Relaxed structures from a DFT study of a Ge dangling bond (backed by three Si) near the interface of SiO2 on relaxed Si0.75Ge0.25(001)

They can include metastable forms and reference structures, such as a clean host or a free molecule. Learned potentials proposed many of the starting structures, and made any amorphous part.

A reaction's end (Ge24H4O72Si112, charge +1, net moment 1 μB), relaxed in HSE06:
212
Lattice="10.9898 0 0 0 10.9898 0 0.0872 0.6446 30.3031" pbc="T T T"
H 2.728 8.346 0.051
O 10.613 5.286 0.169
O 10.909 0.362 0.35
O 5.294 9.114 0.437
O 3.518 10.937 0.411
Ge 6.602 1.198 0.538
Ge 1.716 7.318 0.54
Si 4.685 4.71 0.717
Si 6.572 6.255 0.745
Si 0.953 1.533 0.825
Si 9.859 10.183 0.802
Si 9.5 4.37 0.902
Si 5.769 8.232 1.735
Si 2.738 0.399 1.807
Si 5.589 2.902 1.939
Si 2.865 5.703 1.896
Si 0.108 8.489 1.939
Si 8.195 0.211 2.059
Si 10.83 2.974 2.197
Si 8.205 5.657 2.287
Si 4.2 7.109 3.23
Si 1.532 9.829 3.234
Si 4.142 1.617 3.268
Si 1.447 4.338 3.271
Si 9.684 7.149 3.329
Si 6.942 9.667 3.277
Si 9.521 1.559 3.476
Si 6.918 4.15 3.469
Ge 5.5 0.118 4.609
Si 2.858 8.464 4.648
Ge 0.064 0.144 4.672
Si 2.8 2.972 4.669
Ge 0.051 5.697 4.681
Ge 5.493 5.658 4.685
Si 8.331 8.454 4.735
Si 8.269 2.911 4.895
Ge 6.867 1.485 6.135
Ge 1.437 1.584 6.07
Si 4.129 4.299 6.099
Si 9.679 4.318 6.124
Ge 6.942 7.043 6.079
Ge 1.461 7.101 6.063
Si 4.159 9.789 6.077
Si 9.68 9.79 6.113
Si 5.536 8.44 7.449
Si 2.812 0.173 7.459
Si 0.052 2.946 7.476
Si 5.497 2.93 7.478
Si 2.796 5.681 7.471
Si 8.308 5.668 7.49
Si 0.052 8.438 7.486
Si 8.314 11.138 7.495
Si 4.141 1.565 8.825
Si 9.663 1.57 8.81
Si 1.436 4.295 8.812
Si 6.93 4.271 8.805
Si 4.16 7.073 8.794
Si 9.651 7.068 8.822
Si 1.45 9.791 8.819
Si 6.927 9.775 8.809
Si 8.316 2.933 10.186
Si 2.806 2.952 10.189
Ge 11.011 5.645 10.194
Ge 5.522 5.662 10.175
Si 2.82 8.431 10.196
Si 8.282 8.436 10.183
Ge 0.053 11.169 10.207
Ge 5.544 11.166 10.198
Ge 1.457 1.602 11.621
Ge 6.954 1.588 11.613
Si 4.149 4.294 11.576
Si 9.644 4.269 11.599
Ge 1.442 7.029 11.584
Ge 6.913 7.066 11.589
Si 4.174 9.781 11.58
Si 9.632 9.78 11.551
Si 8.284 5.65 12.941
Si 10.973 8.397 12.891
Si 0.045 2.972 13.01
Si 5.552 3.009 12.959
Si 2.79 5.608 12.987
Si 5.502 8.423 12.983
Si 2.865 11.175 12.952
Si 8.336 11.152 12.968
Si 1.383 9.779 14.135
Si 4.258 1.596 14.292
Si 9.66 1.593 14.324
Si 4.081 7.047 14.31
Si 9.657 6.984 14.277
Si 6.975 9.741 14.28
Si 1.442 4.274 14.427
Si 6.88 4.402 14.355
Si 8.292 3.016 15.626
Si 2.641 8.419 15.562
Si 8.341 8.375 15.638
Ge 0.084 11.141 15.621
Ge 5.685 11.176 15.649
Si 2.83 2.827 15.732
Ge 0.059 5.725 15.805
Ge 5.472 5.809 15.786
Ge 3.753 10.149 16.693
Si 2.019 0.826 16.828
Si 10.119 9.346 16.835
Si 7.114 1.584 17.004
Si 0.871 7.702 16.965
Si 4.199 4.233 17.069
Si 6.898 7.246 17.135
Ge 9.758 4.128 17.174
H 10.771 3.059 17.607
O 8.348 0.969 17.916
O 7.552 6.108 18.081
H 3.949 9.745 18.144
O 3.271 5.07 18.171
O 6.322 8.382 18.176
Si 5.459 2.623 18.261
O 9.724 9.775 18.378
O 1.842 0.688 18.485
O 1.09 7.591 18.61
O 4.334 1.493 18.65
Si 8.731 5.402 18.925
Si 8.833 10.935 19.068
O 0.868 5.108 19.295
Si 2.9 1.51 19.401
O 2.246 2.964 19.369
Si 2.363 4.538 19.405
O 9.75 6.562 19.442
Si 6.457 9.052 19.648
O 6.058 3.141 19.668
Si 0.359 6.598 19.661
O 7.476 10.296 19.667
O 9.712 0.7 20.209
O 8.056 4.713 20.229
O 5.003 9.575 20.156
Si 6.607 4.198 20.738
O 2.967 4.927 20.838
O 6.985 7.985 20.757
O 3.15 1.068 20.918
O 5.531 5.394 20.853
O 3.798 7.382 20.889
O 0.748 6.911 21.188
Si 4.107 5.889 21.413
Si 4.197 8.866 21.379
Si 10.277 11.318 21.687
O 2.881 9.668 21.831
O 0.873 0.502 21.928
O 9.97 9.75 21.878
O 6.768 3.431 22.136
Si 2.452 11.212 22.097
Si 6.735 8.038 22.362
O 5.27 8.704 22.601
Si 0.434 6.653 22.748
O 9.486 1.168 22.808
O 6.845 6.548 22.949
O 4.028 5.841 23.019
O 10.924 5.165 23.14
O 10.126 7.51 23.123
O 7.834 8.928 23.115
Si 9.439 8.942 23.157
O 2.994 0.615 23.564
O 1.749 6.996 23.632
O 5.018 2.218 23.748
Si 6.366 3.08 23.655
Si 9.084 1.85 24.213
Si 3.091 6.327 24.247
O 7.516 2.151 24.268
O 9.914 3.199 24.381
Si 10.033 4.785 24.441
Si 7.04 5.873 24.404
O 6.222 4.476 24.468
O 8.598 5.514 24.549
Si 3.942 1.393 24.618
O 9.863 9.562 24.55
O 2.768 5.041 25.151
O 3.889 7.396 25.158
O 3.038 2.456 25.42
O 9.397 0.932 25.495
O 6.482 6.93 25.508
O 4.638 11.423 25.735
O 10.817 5.189 25.79
Si 10.059 10.5 25.803
O 0.663 10.64 26.02
Si 3.15 3.868 26.173
Si 5.124 7.517 26.202
O 5.22 9.058 26.689
O 4.591 4.073 26.874
Si 4.485 10.46 27.038
O 9.392 9.843 27.127
O 2.906 10.245 27.312
O 2.147 3.872 27.414
Si 10.561 5.114 27.368
Si 1.428 10.842 27.422
O 4.869 6.609 27.519
O 9.07 5.637 27.734
O 1.351 1.409 27.788
O 10.703 3.593 27.952
Si 5.128 5.086 28.004
O 0.653 6.12 28.055
Si 1.167 2.928 28.245
O 6.691 4.705 28.155
O 5.056 11.08 28.447
O 0.616 10.005 28.545
Si 10.048 9.532 28.562
Si 7.941 5.425 28.858
O 10.08 7.982 28.965
Si 0.293 6.971 29.382
O 4.425 4.937 29.46
O 7.38 6.804 29.545
H 7.411 2.392 29.621
O 9.239 10.314 29.721
O 1.532 3.003 29.814
O 8.559 4.479 30.041
Si 5.065 11.207 30.079

A reaction's end (Ge24H4O72Si112, charge +1, net moment 1 μB), relaxed in HSE06:
212
Lattice="10.9898 0 0 0 10.9898 0 0.0872 0.6446 30.3031" pbc="T T T"
O 10.558 5.277 0.154
O 10.849 0.42 0.398
O 5.331 9.152 0.419
O 3.53 10.963 0.385
Ge 6.587 1.274 0.526
Ge 1.757 7.238 0.496
Si 4.688 4.714 0.724
Si 6.568 6.26 0.739
Si 10.118 10.018 0.675
Si 0.967 1.565 0.855
Si 9.47 4.353 0.921
Si 5.764 8.244 1.72
H 8.931 10.231 1.678
Si 2.751 0.41 1.794
Si 2.884 5.686 1.913
Si 5.591 2.935 1.977
Si 0.223 8.403 1.955
Si 7.983 0.392 2.24
Si 10.838 3.001 2.207
Si 8.188 5.662 2.286
Si 4.204 7.122 3.238
Si 1.566 9.84 3.244
Si 4.129 1.628 3.281
Si 1.441 4.361 3.302
Si 9.667 7.159 3.328
Si 6.848 9.673 3.346
Si 9.561 1.594 3.528
Si 6.918 4.172 3.508
Ge 0.068 0.128 4.681
Ge 5.448 0.15 4.662
Si 2.787 2.988 4.681
Ge 0.041 5.723 4.693
Ge 5.487 5.67 4.7
Si 2.865 8.47 4.66
Si 8.329 8.478 4.734
Si 8.267 2.928 4.92
Ge 1.431 1.591 6.084
Si 4.118 4.312 6.118
Si 9.678 4.34 6.149
Ge 1.455 7.117 6.083
Ge 6.94 7.059 6.091
Si 4.134 9.796 6.122
Si 9.672 9.798 6.134
Ge 6.861 1.504 6.164
Si 2.792 0.186 7.479
Si 8.308 0.162 7.502
Si 5.489 2.946 7.487
Si 0.046 2.958 7.48
Si 2.785 5.692 7.476
Si 8.301 5.685 7.498
Si 0.045 8.449 7.495
Si 5.536 8.452 7.458
Si 4.133 1.579 8.839
Si 9.656 1.584 8.823
Si 1.429 4.306 8.824
Si 6.922 4.287 8.819
Si 4.154 7.084 8.805
Si 9.645 7.08 8.838
Si 1.433 9.803 8.841
Si 6.923 9.787 8.823
Si 8.309 2.947 10.185
Si 2.8 2.965 10.192
Ge 5.513 5.675 10.176
Ge 11.003 5.653 10.195
Si 2.814 8.442 10.194
Si 8.277 8.449 10.186
Ge 0.04 11.183 10.215
Ge 5.537 11.178 10.199
Ge 1.45 1.616 11.627
Ge 6.947 1.6 11.618
Si 4.144 4.306 11.582
Si 9.636 4.279 11.604
Ge 1.435 7.039 11.588
Ge 6.907 7.076 11.593
Si 4.166 9.793 11.585
Si 9.622 9.791 11.562
Si 8.277 5.66 12.938
Si 10.967 8.406 12.889
Si 2.857 11.186 12.95
Si 0.038 2.982 13.009
Si 5.546 3.02 12.957
Si 2.784 5.619 12.986
Si 5.496 8.433 12.98
Si 8.327 11.164 12.969
Si 1.376 9.79 14.134
Si 4.25 1.608 14.29
Si 9.652 1.605 14.324
Si 9.65 6.992 14.277
Si 4.077 7.057 14.311
Si 6.966 9.751 14.28
Si 1.437 4.284 14.426
Si 6.874 4.414 14.355
Si 8.285 3.028 15.623
Si 2.636 8.429 15.558
Si 8.333 8.383 15.633
Ge 0.076 11.152 15.617
Ge 5.675 11.185 15.644
Si 2.823 2.838 15.731
Ge 0.055 5.735 15.8
Ge 5.468 5.818 15.786
Ge 3.746 10.159 16.691
Si 2.011 0.836 16.822
Si 10.114 9.351 16.826
Si 7.105 1.591 16.994
Si 0.868 7.71 16.959
Si 4.197 4.239 17.068
Si 6.896 7.253 17.136
Ge 9.756 4.137 17.168
H 10.768 3.069 17.605
O 8.34 0.971 17.903
O 7.553 6.12 18.089
H 3.942 9.757 18.142
O 3.275 5.073 18.181
O 6.32 8.386 18.184
Si 5.455 2.626 18.256
O 9.716 9.775 18.371
O 1.832 0.699 18.482
O 1.087 7.599 18.606
O 4.329 1.5 18.656
Si 8.735 5.408 18.923
Si 8.827 10.939 19.052
O 0.871 5.116 19.303
Si 2.892 1.514 19.397
O 2.242 2.969 19.385
Si 2.364 4.543 19.412
O 9.751 6.565 19.454
O 6.059 3.141 19.665
Si 0.362 6.608 19.659
Si 6.459 9.06 19.65
O 7.474 10.307 19.669
O 9.714 0.708 20.189
O 8.06 4.714 20.228
O 5.004 9.581 20.166
Si 6.613 4.196 20.731
O 2.969 4.932 20.847
O 6.991 8.001 20.768
O 3.135 1.061 20.915
O 5.537 5.391 20.86
O 3.811 7.383 20.904
O 0.76 6.925 21.187
Si 4.114 5.887 21.419
Si 4.202 8.87 21.387
Si 10.267 11.302 21.661
O 2.88 9.661 21.839
O 9.952 9.731 21.83
O 0.859 0.483 21.934
O 6.777 3.427 22.131
Si 2.441 11.204 22.091
Si 6.738 8.048 22.37
O 5.275 8.717 22.614
Si 0.448 6.658 22.743
O 9.46 1.133 22.789
O 4.036 5.835 23.028
O 6.837 6.555 22.952
O 10.941 5.169 23.135
O 10.137 7.509 23.126
O 7.845 8.922 23.137
Si 9.45 8.941 23.131
O 2.982 0.616 23.56
Si 6.364 3.075 23.644
O 1.759 6.998 23.638
O 5.008 2.223 23.738
Si 9.071 1.84 24.181
O 7.502 2.131 24.263
O 9.896 3.193 24.315
Si 3.097 6.319 24.251
Si 10.032 4.775 24.415
Si 7.044 5.868 24.396
O 6.232 4.468 24.466
O 8.605 5.516 24.534
O 9.922 9.598 24.495
Si 3.94 1.388 24.604
O 2.761 5.031 25.151
O 3.895 7.377 25.177
O 3.042 2.442 25.427
O 9.411 0.947 25.479
O 6.494 6.914 25.515
O 4.643 11.409 25.712
O 10.802 5.136 25.786
Si 10.087 10.519 25.761
O 0.685 10.664 26.013
Si 3.147 3.859 26.17
Si 5.138 7.501 26.209
O 5.244 9.047 26.688
O 4.583 4.074 26.877
Si 4.503 10.45 27.016
O 9.409 9.831 27.071
O 2.927 10.217 27.302
O 2.146 3.851 27.413
Si 10.546 5.047 27.361
Si 1.458 10.831 27.412
O 4.893 6.603 27.536
O 9.059 5.562 27.749
O 1.398 1.379 27.833
O 10.698 3.524 27.936
Si 5.121 5.073 28.019
O 0.645 6.044 28.052
O 6.672 4.655 28.188
Si 1.177 2.906 28.252
O 5.07 11.093 28.421
Si 10.069 9.484 28.487
O 0.63 9.982 28.525
Si 7.932 5.365 28.88
O 10.098 7.942 28.889
Si 0.284 6.917 29.36
O 4.408 4.932 29.471
O 7.399 6.764 29.549
O 9.307 10.275 29.689
O 1.521 3.01 29.822
Si 5.07 11.225 30.048
O 8.534 4.41 30.069
H 2.83 8.928 30.289
